In₃GaTeSe₃ [#156], As_Te, sublattice concentration 1/4 / LDA (remark: doubtful) / net spin magnetization integrated over the cell 0.408 μ_B / largest local magnetic moment (spin contribution) 0.054 μ_B
Ga₃AlN₄ [#156], C_N (site 3 of 4), sublattice concentration 1/16 / PBE+D3(BJ) (remark: doubtful) / net spin magnetization integrated over the cell 0.449 μ_B / largest local magnetic moment (spin contribution) 0.266 μ_B
K₆Si₂O₇ [#14], Hᵢ⁰, 30-atom supercell / GGA-PBEsol (remark: doubtful: the moment doesn't fit the electron count, so bands are partly filled on this k-mesh) / net spin magnetization integrated over the cell 0.833 μ_B / largest local magnetic moment (spin contribution) 0.161 μ_B
cadmium selenite [#62], Sb_Se, Sb doping level: 25% / PBE+D3(BJ) / net spin magnetization integrated over the cell 1 μ_B / largest local magnetic moment (spin contribution) 0.415 μ_B
GeBiInTe₄, Pb_Bi in a sheet, at an equibiaxial in-plane strain of +1%, 1 of every 4 replaced / GGA-PBE (remark: doubtful) / net spin magnetization integrated over the cell 0.318 μ_B / largest local magnetic moment (spin contribution) 0.022 μ_B
barium magnesium niobate [#164], V_Ba⁰ (site 1 of 2), 30-atom supercell / LAK / net spin magnetization integrated over the cell 2 μ_B / largest local magnetic moment (spin contribution) 0.384 μ_B
Sr₂HfTiO₆ [#87], N_O (6-fold site), N doping level: 16.7% / GGA-PBE / net spin magnetization integrated over the cell 1 μ_B / largest local magnetic moment (spin contribution) 0.483 μ_B
Cs4PdPtC4 [P-3m1], Ag substituting for Pd, 1 in 4 / GGA-PBE (remark: doubtful) / net spin magnetization integrated over the cell 0.498 μ_B / largest local magnetic moment (spin contribution) 0.021 μ_B
hexagonal cesium magnesium chloride [#194], V_Mg⁰, 30-atom supercell / LDA (remark: doubtful: the moment doesn't fit the electron count, so bands are partly filled on this k-mesh) / net spin magnetization integrated over the cell 1.793 μ_B / largest local magnetic moment (spin contribution) 0.222 μ_B
HInO₂ [#31], Fᵢ⁰, 32-atom supercell / GGA-PBEsol / net spin magnetization integrated over the cell 1 μ_B / largest local magnetic moment (spin contribution) 0.286 μ_B
Ge₂Si [#12], V_Ge⁰ (next to 3 Ge and 1 Si), biaxial ε∥ = +0.5% in (001) ({311} in cubic indices), 36 atoms/cell / rSCAN (remark: doubtful) / net spin magnetization integrated over the cell 0.250 μ_B / largest local magnetic moment (spin contribution) 0.074 μ_B
MgCd₃S₃Se [#160], V_Cd⁰ (next to 1 S and 3 Se), 32-atom supercell / GGA-PBE (remark: doubtful: the moment doesn't fit the electron count, so bands are partly filled on this k-mesh) / net spin magnetization integrated over the cell 0.562 μ_B / largest local magnetic moment (spin contribution) 0.137 μ_B
Mo₂S₃Te [#156], Mo_Te⁰, 24-atom supercell / r2SCAN+rVV10 / net spin magnetization integrated over the cell 1.999 μ_B / largest local magnetic moment (spin contribution) 1.854 μ_B
rock salt lead selenide [#225], V_Se⁰, 32-atom supercell / AM05 (remark: doubtful: the moment doesn't fit the electron count, so bands are partly filled on this k-mesh) / net spin magnetization integrated over the cell 0.750 μ_B / largest local magnetic moment (spin contribution) 0.042 μ_B
Cu₂AlGaO₄ [#164], Cu_Ga⁰, 32-atom supercell / GGA-PBE / net spin magnetization integrated over the cell 1.976 μ_B / largest local magnetic moment (spin contribution) 0.764 μ_B
Cs2PtC2 [P-3m1], neutral Cs vacancy, 30-atom cell / GGA-PBEsol / net spin magnetization integrated over the cell 0.996 μ_B / largest local magnetic moment (spin contribution) 0.101 μ_B